Calculations on BiSbF8 (P2_1/m, monoclinic) with r2SCAN+rVV10 and r2SCAN yield a strongest infrared line of 193 cm-1, a strongest infrared line's intensity of 584 km/mol, a total infrared intensity of 2710 km/mol and a highest polar longitudinal frequency of 710 cm-1.
With r2SCAN + spin-orbit coupling, we obtain for electrons in Ba3Ga2O6 (I4/mmm) a Seebeck coefficient at 300 K (doping 1e+18 per cm³) of -395 μV/K, a Seebeck coefficient at 300 K (doping 1e+19 per cm³) of -207 μV/K and a Seebeck coefficient at 300 K (doping 1e+20 per cm³) of -73 μV/K.
Calculations on holes in Y2GeO5 (C2/c) with HSE06 + spin-orbit coupling yield a Seebeck coefficient at 600 K (doping 1e+18 per cm³) of 738 μV/K, a Seebeck coefficient at 600 K (doping 1e+19 per cm³) of 540 μV/K, a Seebeck coefficient at 600 K (doping 1e+20 per cm³) of 341 μV/K and a Seebeck coefficient at 600 K (doping 1e+21 per cm³) of 133 μV/K.
Calculations on Mg3InGaO6 (R3m, rhombohedral) with DFT-r2SCAN (remark: signs depend on the cell's orientation) yield a piezoelectric stress coefficient (e15) of -0.05 C/m², a piezoelectric stress coefficient (e22) of 0.11 C/m², a piezoelectric stress coefficient (e31) of -0.08 C/m² and a piezoelectric stress coefficient (e33) of 0.54 C/m².
Calculations on trirutile CoTa2O6 (for T = 300 K) with r2SCAN+U yield a lattice thermal conductivity within one 100 nm grain (a) of 4.9 W/(m K), a lattice thermal conductivity within one 100 nm grain (b) of 4.9 W/(m K) and a lattice thermal conductivity within one 100 nm grain (c) of 3.9 W/(m K).
Calculations on holes in Li(NH3)B3H8 (Cc) with HSE06 + spin-orbit coupling (remark: The holes are so heavy that they may hop rather than move in bands, which the calculation assumes) yield a Seebeck coefficient at 600 K (doping 1e+18 per cm³) of 800 μV/K, a Seebeck coefficient at 600 K (doping 1e+19 per cm³) of 602 μV/K, a Seebeck coefficient at 600 K (doping 1e+20 per cm³) of 403 μV/K and a Seebeck coefficient at 600 K (doping 1e+21 per cm³) of 202 μV/K.
Calculations on valence-band holes in SrYAgSe2S (Cmcm, orthorhombic) with HSE06 + spin-orbit coupling yield a highest power factor over relaxation time (300 K) of 5.8 ×10¹⁰ W/(m K² s), a highest power factor over relaxation time (600 K) of 18 ×10¹⁰ W/(m K² s) and a highest power factor over relaxation time (900 K) of 33 ×10¹⁰ W/(m K² s).
Calculations on In2SiF6 (Fmmm, orthorhombic) with r2SCAN and r2SCAN+rVV10 yield a static dielectric constant of 15.
With DFT-r2SCAN, we obtain for CsLiSeO4 (P31c) a rms displacement at 298 K (Cs, c) of 0.135 Å, a rms displacement at 298 K (Cs, perpendicular to c) of 0.145 Å, a rms displacement at 298 K (Li, c) of 0.133 Å, a rms displacement at 298 K (Li, perpendicular to c) of 0.138 Å, a rms displacement at 298 K (Se, c) of 0.099 Å and a rms displacement at 298 K (Se, perpendicular to c) of 0.111 Å.
Calculations on Heusler Fe2TiGe (for T = 300 K) with DFT-r2SCAN yield a frequency below which heat is carried (50%) of 164 cm-1 and a frequency below which heat is carried (90%) of 278 cm-1.
With DFT-r2SCAN, we obtain for Cu2CdSiSe2S2 (C2) (at 300 K) a lattice thermal conductivity within one 100 nm grain (a) of 1.4 W/(m K), a lattice thermal conductivity within one 100 nm grain (b) of 1.6 W/(m K) and a lattice thermal conductivity within one 100 nm grain (c) of 1.7 W/(m K).
Calculations on valence-band holes in CuAu-ordered Ga0.5Al0.5As with HSE06 + spin-orbit coupling yield a Seebeck coefficient at 600 K (doping 1e+18 per cm³) of 577 μV/K, a Seebeck coefficient at 600 K (doping 1e+19 per cm³) of 381 μV/K, a Seebeck coefficient at 600 K (doping 1e+20 per cm³) of 201 μV/K and a Seebeck coefficient at 600 K (doping 1e+21 per cm³) of 81 μV/K.